First-principles data

Within GFN1-xTB (tight binding), Ge₄SiSn₃ [Amm2, no. 38] ((100) in-plane biaxial strain of +1%, no out-of-plane cell relaxation) (remark: without LO-TO splitting) is found to have an ω_max(Γ) of 348 cm^-1.
GeBi4STe6 [P-3m1] was studied in DFT-LDA (remark: without LO-TO splitting), where its ω_max(Γ) equals 208 cm^-1.
Within r2SCAN+D4, MgCdZnO3 [P-3m1] (-2% uniaxial strain along [0001]) (remark: without LO-TO splitting) is found to have an ω_max(Γ) of 621 cm^-1.
Within rVV10, Br₂I₂MnPb [C2/m, no. 12] (remark: without LO-TO splitting) is found to have an ω_max(Γ) of 150 cm^-1.
GaAl3N2P2 [P3m1] was studied in WC (remark: without LO-TO splitting), where its ω_max(Γ) equals 690 cm^-1.
InNbRbTe₄Tl [I222, no. 23] was studied in PET-OMat-S (machine-learned potential) (remark: without LO-TO splitting), where its ω_max(Γ) equals 261 cm^-1.
Within GGA-PBEsol, AlB₂GaN₄ [Pm, no. 6] (remark: without LO-TO splitting) is found to have an ω_max(Γ) of 1010 cm^-1.
Within HSE, Ti2Ta3 [C2/m] (remark: without LO-TO splitting) is found to have an ω_max(Γ) of 228 cm^-1.